Hf3ZrS8 in P-3m1 | rev-vdW-DF2 | conduction-band effective mass: 0.69 mₑ